DFT results

When Sr2TeSe5 (Cmm2) is calculated with mTASK, the calculated band gap is 1.8 eV.